Calculated properties

Compound  Symmetry  Case  Method  Result  experimental value
CaTiF6  Fm-3m  -  DFT (PBE)  modulus of rigidity (G) 24 GPa; elastic modulus 63 GPa  -
Co1 O1  P4/nmm, tetragonal  -  r²SCAN linear response, Monte Carlo  Néel temperature from linear-response theory 254 K  Co1 O1 (rocksalt, Fm-3m): Néel temperature 291 K (bulk, approximate)
Ba2CdBi2  Ibam  -  HSE06 hybrid DFT  calculated smallest valence-to-conduction band separation at the same k-point 0.77 eV  -
VCr  Cmmm  no spin  r2SCAN meta-GGA  volume per atom 12.2 Å³/atom  -
RbAu3Tl  Cmcm  -  r2SCAN meta-GGA  total magnetic moment per atom 0.00 μ_B/atom  -
Ag1 Cl4 Cs1  C2/c, monoclinic  -  r²SCAN+rVV10  volume per atom 29.2 Å³/atom  -
Hf2CN  I41/amd  -  r2SCAN meta-GGA  total magnetic moment per atom 0.00 μ_B/atom  -
F4 Na1 Ni1  P312, trigonal  -  r²SCAN+U  formation energy from the elements -2.28 eV per atom  -